When RhNiNa4O6 (No. 5) is calculated with r2SCAN+U, the electric field gradient V_zz at Ni is 0.77 ×10²¹ V/m², the (V_xx − V_yy)/V_zz at the Ni site is 0.95, the Ni quadrupolar coupling magnitude is 3.00 MHz, the max. NQR freq. (Ni) is 1.71 MHz, the electric field gradient V_zz at Rh is 7.64 ×10²¹ V/m² and the (V_xx − V_yy)/V_zz at the Rh site is 0.15. When Li3Sc2NpSe6 (C2/m) is calculated with r2SCAN shifted to the HSE06 gap, the 589 nm index of refraction with vibration direction nearly normal to (001) is 2.64, the 589 nm refractive index along an indicatrix axis inclined at 44° to b is 3.18 and the refractive index at 589 nm for light polarized at 44° to a is 3.31.